First-principles data

orthorhombic Ba₃Co₂O₇ (Ccce, orthorhombic) was studied in r²SCAN, where its E_f equals -2.09 eV atom⁻¹.
monoclinic Gd₃SbO₃ (C2/m, monoclinic) was studied in r²SCAN, where its E_f equals -3.03 eV atom⁻¹.